Compound  Space group  Case  Method  Remark  Isotropic ⁷³Ge hyperfine coupling a [MHz]  Axial ⁷³Ge hyperfine coupling b (A∥ = a + 2b) [MHz]
diamond-cubic Ge  Fd-3m  N on Ge's site next to a vacancy of Ge, at the measured lattice, charge 0, spin 1/2, about Cs symmetry, nucleus: Ge with 4 Ge at 2.44 to 2.48 Å, 5.86 Å from the atom with the most spin, mean of 2 alike  r2SCAN on HSE06 geometries  probably depends on the cell's size; sensitive to the k-mesh; rough, as it's sensitive to the k-mesh; the isotropic part lacks core polarization  -11.3  -2.31